r2SCAN+rVV10 predicts that the 197Au Mössbauer spectrum of BaAuI6 in P-1 has an electric quadrupole splitting at the gold nucleus of 1.12 mm/s, an electric field gradient V_zz at Au of 10.2 ×10²¹ V/m² and a quadrupole asymmetry parameter for gold of 0.45.